Relaxed structures from a DFT study of gaseous YCl2(OtBu); name: (tert-butoxo)dichloroyttrium

They can include metastable forms and fragments. An ion may have rearranged or come apart. Learned potentials proposed many of the starting structures.

The neutral form of YCl2(OtBu) (4 C, 2 Cl, 9 H, 1 O and 1 Y atoms, singlet), relaxed in ωB97X-D3(BJ):
17
pbc="F F F"
Y 0.089 1.963 2.235
Cl -0.518 4.296 1.71
Cl 0.783 1.202 4.477
C -1.391 -0.948 -0.312
C -0.012 -0.284 -0.31
C 0.217 0.491 -1.61
C 1.089 -1.326 -0.097
O 0.033 0.638 0.77
H -2.18 -0.189 -0.437
H -1.48 -1.675 -1.134
H -1.561 -1.478 0.639
H -0.559 1.262 -1.736
H 1.2 0.988 -1.591
H 0.186 -0.18 -2.483
H 1.093 -2.069 -0.909
H 2.076 -0.839 -0.07
H 0.935 -1.854 0.858

The cation of YCl2(OtBu) (4 C, 2 Cl, 9 H, 1 O and 1 Y atoms, charge +1, doublet), relaxed in ωB97X-D3(BJ):
17
pbc="F F F"
Y -0.604 1.01 2.795
Cl -1.944 2.852 2.101
Cl 1.732 1.412 3.095
C -1.011 -1.26 -1.105
C -0.191 -0.31 -0.234
C 0.017 1.093 -0.796
C 1.304 -0.996 -0.037
O -0.598 -0.311 1.051
H -2.021 -0.838 -1.226
H -0.552 -1.359 -2.099
H -1.094 -2.253 -0.642
H -0.959 1.599 -0.866
H 0.683 1.691 -0.153
H 0.457 1.046 -1.802
H 1.683 -1.024 -1.068
H 1.914 -0.349 0.606
H 1.183 -2.002 0.38

The anion of YCl2(OtBu) (4 C, 2 Cl, 9 H, 1 O and 1 Y atoms, charge -1, doublet), relaxed in ωB97X-D3(BJ):
17
pbc="F F F"
Y 1.807 2.342 0.715
Cl 0.365 3.78 2.213
Cl 2.361 3.486 -1.471
C 0.694 -1.548 -0.692
C -0.062 -0.401 -0.004
C -0.75 -0.912 1.271
C -1.105 0.192 -0.964
O 0.851 0.597 0.344
H 1.462 -1.95 -0.012
H 1.2 -1.173 -1.595
H 0.013 -2.367 -0.982
H -1.265 -0.078 1.776
H 0.002 -1.318 1.965
H -1.489 -1.701 1.046
H -1.634 1.024 -0.472
H -0.603 0.59 -1.86
H -1.847 -0.562 -1.278

The neutral form of YCl(OtBu) (4 C, 1 Cl, 9 H, 1 O and 1 Y atoms, doublet), relaxed in ωB97X-D3(BJ):
16
pbc="F F F"
Y 0.892 0.908 -2.959
Cl -0.798 0.394 -4.658
C -1.166 -0.775 -0.017
C 0.121 0.024 0.203
C 1.201 -0.852 0.842
C -0.15 1.262 1.061
O 0.599 0.461 -1.062
H -1.925 -0.148 -0.51
H -0.968 -1.648 -0.66
H -1.579 -1.135 0.938
H 1.409 -1.726 0.204
H 0.883 -1.213 1.833
H 2.134 -0.279 0.962
H 0.773 1.85 1.182
H -0.517 0.978 2.061
H -0.909 1.899 0.581

The cation of YCl(OtBu) (4 C, 1 Cl, 9 H, 1 O and 1 Y atoms, charge +1, singlet), relaxed in ωB97X-D3(BJ):
16
pbc="F F F"
Y 1.586 1.221 -2.482
Cl 3.561 2.124 -1.519
C -1.359 -1.014 -0.461
C -0.215 -0.113 -0.008
C 0.854 -0.889 0.757
C -0.717 1.089 0.786
O 0.42 0.41 -1.216
H -2.095 -0.446 -1.05
H -0.981 -1.851 -1.069
H -1.875 -1.436 0.414
H 1.235 -1.728 0.155
H 0.43 -1.303 1.684
H 1.693 -0.23 1.031
H 0.12 1.747 1.068
H -1.211 0.754 1.709
H -1.449 1.666 0.2

The anion of YCl(OtBu) (4 C, 1 Cl, 9 H, 1 O and 1 Y atoms, charge -1, singlet), relaxed in ωB97X-D3(BJ):
16
pbc="F F F"
Y -0.876 2.355 -2.068
Cl -3.286 2.423 -2.806
C 1.682 0.084 0.497
C 0.205 -0.044 0.093
C -0.69 0.068 1.337
C -0.033 -1.393 -0.603
O -0.112 0.99 -0.791
H 1.982 -0.713 1.2
H 1.854 1.062 0.973
H 2.318 0.027 -0.4
H -1.749 -0.004 1.042
H -0.537 1.048 1.817
H -0.471 -0.727 2.071
H -1.088 -1.474 -0.91
H 0.21 -2.242 0.059
H 0.59 -1.458 -1.51
